{"compound": "monoclinic Zn2Hg2S3Se", "space_group": "No. 8", "system": "(010) surface plane, 8.0 Å thin film", "method": "PBEsol", "theoretical minimum direct band gap [eV]": 1.447}
{"compound": "monoclinic AuAgTa16", "space_group": "No. 12", "method": "EAM (force field)", "bulk modulus K [GPa]": 174}
{"compound": "orthorhombic RhNb", "space_group": "No. 51", "system": "(001) surface plane, 14.4 Å thin film", "method": "HSE06", "remark": "doubtful: it includes the strain energy of another functional's geometry", "specific surface energy [J m⁻²]": 2.5}
{"compound": "monoclinic Al2ScYN4", "space_group": "No. 10", "system": "tin on the scandium site (Sn_{Sc}), substitution level 1/4", "method": "SCAN", "remark": "doubtful: it includes the strain energy of another functional's geometry", "substitution energy [eV]": 6.1}
{"compound": "Ta4Mo", "space_group": "I4/m", "system": "(100) surface, 7.3 Å film", "method": "PBEsol", "specific surface energy [J m⁻²]": 3.1}
{"compound": "Ta2WMoS8", "space_group": "P3m1", "system": "neutral W-on-Ta antisite (site 1 of 2), 48-atom cell, from the pure elements", "method": "rVV10", "energy of formation [eV]": 0.7}
{"compound": "hexagonal Co3Rh", "space_group": "No. 194", "system": "(0001) surface plane, 4.1 Å thin film", "method": "r2SCAN", "mean density of states in a window of roughly ±0.2 eV centred on E_F [states/eV per atom]": 0.703, "max. atomic spin moment m_s [Bohr magnetons]": 2.088}
{"compound": "tetragonal IrRuLaB2", "space_group": "No. 119", "method": "rev-vdW-DF2", "mean density of states in a window of roughly ±0.4 eV centred on E_F [states/eV per atom]": 0.367}